Simulation summary

1. gaseous HfCl3(NiPr2), name: trichloro(diisopropylamido)hafnium: ωB97X-D3(BJ) shortest central atom–ligand distance d(Hf–Cl) 2.340 Å, center-to-ligand d_max(Hf–Cl) 2.355 Å, r(Hf-N) 1.970 Å, θ(Cl–Hf–Cl) 111 degrees, θ_Cl-Hf-N 108 degrees